r²SCAN gives a (100) slab of orthorhombic RhSnSbO6 in No. 65 an E_vac − E_VBM of 6.26 eV.

Boltzmann equation in the hybrid HSE06 predicts that tetragonal MnGa2S4 (manganese gallium sulfide) in No. 82 (remark: without scattering by spins) has a κph anisotropy ratio (max/min, 300 K, HSE06-BTE) of 1.44, a smallest principal value of the HSE06 BTE lattice thermal conductivity tensor at 300 K of 10.26 W/(m K) and an orientation-averaged phonon thermal conductivity at 300 K calculated with the HSE06 hybrid functional of 11.76 W/(m K).

r²SCAN+U, with HSE06's ε∞ gives triclinic Fe2TaO5 in No. 2 a maximum phonon frequency ω_max at Γ (with NAC) of 817 1/cm and a maximum refractive index n over all polarization directions of 2.33.

GGA-PBEsol gives trigonal ThHfGe2C12 in No. 156 a mass density of 3.54 g cm⁻³ and an energy relative to the most stable decomposition products of 1178 meV per atom.